Calculated properties

[mBEEF] Nb2SnPtS8 (Pm), nanosheet, 2 monolayers: electronic DOS in a window of about ±0.2 eV centered on the Fermi energy = 0.333 states/eV per atom
[DFT (r2SCAN)] Al3RhLa3Ge2 (P31m), point defect Al_Ge (q = 0), 27 atoms/cell: mean outward relaxation of the nearest neighbours around the defect = -0.005 Å, largest atomic shift in the host crystal = 0.082 Å
[HISS+SOC] Sr2RuH6 (Fm-3m), (111) surface, 13.0 Å film: calculated VBM–CBM gap = 3.78 eV
[HSE03] Ag6Pt5, (100)-cut slab, film thickness ~9 Å, {211}-oriented with respect to the parent cubic axes, Au in place of the outermost Pt: calculated VBM–CBM gap = 0.00 eV
[DFT (r2SCAN)] GaAl3As4 (R3m), Pb substituting for Al (site 4 of 6), 1 in 18: energy of substitution = 2.25 eV
[optB88-vdW] ordered W0.25Mo0.75Se1.25Te0.75 (Pm), point defect I_Te (site 2 of 3), 1-in-6 replacement (remark: doubtful: it includes the strain energy of another functional's geometry): energy of substitution = 0.74 eV
[MACE-MPA-0+D3(BJ) (machine-learned potential)] SnHf2S5Se (P3m1), point defect Br_Se, 1-in-4 replacement: energy of substitution = -0.64 eV
[DFT (PBEsol)] Hf3In5 (Cmmm): volume = 21.2 Å3/atom
[DFT (PBEsol)] Ta2WRu9 (P4/mmm), neutral Ru vacancy (site 1 of 4), 48-atom cell, from the pure elements: E_f = 2.63 eV
[DFT (r2SCAN)] (010) ordered Hf0.5Zr1.5N surface (Amm2), 3.8-Å-thick slab: avg. NN distance r_NN = 2.196 Å, slab thickness between the outermost nuclei = 2.847 Å, min. internuclear distance = 2.176 Å
[DFT (PBEsol)] AgRhF6 (R-3), point defect Pb_Ag, 1-in-4 replacement: electronic DOS in a window of about ±0.4 eV centered on the Fermi energy = 0.631 states/eV per atom, spin polarisation in the vicinity of the Fermi level = -53.22 %, total magnetization of the cell = 6.996 μ_B, maximum local spin moment = 0.807 μ_B
[DFT (r2SCAN)] (11-20) CuRu3Ta2Ti2 surface (R3m), 4.4-Å-thick slab: vacuum work function = 4.33 eV
[DFT (r2SCAN)] Au4RhBa8 (R-3m), point defect Rh_Au (q = 0) (site 1 of 2), 26 atoms/cell: electronic DOS in a window of about ±0.4 eV centered on the Fermi energy = 0.734 states/eV per atom
[DFT (PBEsol)] Rh2YB2C (I4/mmm): volume = 12.0 Å3/atom
[DFT (PBEsol)] (010) AuYSrSe3 surface (P2_1/m), 4.1-Å-thick slab: electron affinity (EA) = 3.70 eV
[hybrid DFT (HSE06)] Fe9Al2In10 (C2): electronic DOS in a window of about ±0.4 eV centered on the Fermi energy = 0.239 states/eV per atom, spin polarisation in the vicinity of the Fermi level = -4.56 %, maximum local spin moment = 2.958 μ_B